According to PBEsol on HSE06 geometries, Ge-site Mg (Mg_Ge) in alpha-quartz germanium dioxide (charge -1, spin 1/2, about C2 symmetry, nucleus: Ge with 4 O at 1.74 to 1.75 Å, 3.74 Å from the atom with the most spin, mean of 2 alike) has a nuclear quadrupole coupling constant C_Q of ⁷³Ge of 8.81 MHz and an atomic spin population (Voronoi partitioning) of 0.000 electrons.